We ran r2SCAN meta-GGA on Pb2HfZrO6 in P1 (remark: doubtful: the cells may differ in a second way, such as a distortion that only some of them made, so their differences needn't come from the stated change) and found that its PbZrO3–PbHfO3 mixing energy (Cm endmembers as reference) is -1.179 meV/atom.